Simulation summary

| Compound | Space group | System | Functional | Remark | E_form [eV] |
|---|---|---|---|---|---|
| cubic AlNiPtMg | F-43m, No. 216 | V_{Pt}⁰, pure-element reservoirs, 32-atom supercell | MACE-MPA-0 (machine-learned potential) | - | 2.01 |
| monoclinic GaIn7As6Sb2 | Pm, No. 6 | V_{Sb}⁰ (next to 4 In), pure-element reservoirs, 32-atom supercell | DFT-LDA | - | 2.13 |
| orthorhombic Nb8Ge | Fmmm, No. 69 | V_{Nb}⁰ (next to 1 Ge and 13 Nb), germanium-rich, 36 atoms/cell | r2SCAN+SOC | doubtful: it includes the strain energy of another functional's geometry | 2.76 |
| trigonal AlIn5As5Sb | P3m1, No. 156 | V_{As}⁰ (site 5 of 5), pure-element reservoirs, 36-atom supercell | PET-OMat-S (machine-learned potential) | - | 2.44 |
| tetragonal Zn2RuY | I4/mmm, No. 139 | V_{Zn}⁰, pure-element reservoirs, 32-atom supercell | MACE-MPA-0 (machine-learned potential) | - | 0.94 |
| orthorhombic SnCsF3 | Pnma, No. 62 | V_{F}⁰ (site 2 of 3), pure-element reservoirs, 40-atom supercell | DFT (PBEsol) | - | 4.93 |
| FeRh4AuGa2 | P4/mmm | neutral Rh-on-Ga antisite (next to 4 Fe and 8 Rh), 32-atom cell, from the pure elements | MACE-MPA-0 (machine-learned potential) | - | 2.47 |
| Zr2Zn3 | P4/mbm | neutral Zn vacancy (9-fold site), 30-atom cell, Zr-rich | DFT (PBEsol) | - | 1.31 |
| tetragonal AuSc5Mg4 | P4/mmm, No. 123 | V_{Au}⁰, pure-element reservoirs, 40-atom supercell | r2SCAN meta-GGA | - | 2.71 |
| tetragonal Pd2La2Mg | P4/mbm, No. 127 | O_{i}⁰, pure-element reservoirs, 30-atom supercell | r2SCAN meta-GGA | - | -5.16 |
| trigonal SnInYBr6 | P312, No. 149 | V_{Br}⁰, pure-element reservoirs, 27-atom supercell | HSE06 hybrid DFT | - | 3.13 |
| Rh3CoNi3Al7 | P1 | neutral Ni vacancy (next to 8 Al, 2 Co and 4 Rh), 28-atom cell, from the pure elements | MACE-MPA-0 (machine-learned potential) | - | 1.12 |
| GaRhSe3 | - | V_{Ga}⁰ in a sheet, pure-element reservoirs, 20-atom supercell | DFT (PBEsol) | - | 2.64 |
| tetragonal Ir2TiCaGe | I-4m2, No. 119 | V_{Ir}⁰, pure-element reservoirs, 25-atom supercell | r2SCAN meta-GGA | - | 2.44 |
| rhombohedral ordered MoSe1.5Te0.5 | R3m, No. 160 | V_{Mo}⁰ (next to 6 Se), pure-element reservoirs, 24-atom supercell | r2SCAN+rVV10 | - | 5.41 |
| orthorhombic AlGaScN3 | Cmc2_1, No. 36 | H_{i}⁰, pure-element reservoirs, 24-atom supercell | DFT-LDA | doubtful: it includes the strain energy of another functional's geometry | 1.31 |